Calculated properties

clean (110) surface of GaP, recoil ejection of P from the surface, single trajectory, P bonded to 3 Ga atoms of the slab and 0.01 Å lower than the highest atom, given 8.15 eV of kinetic energy along the outward normal, 1.25 nm² supercell, T = 0 K by r2SCAN molecular dynamics → kinetic energy of the P along the normal (at 88.89 fs) 0.86 eV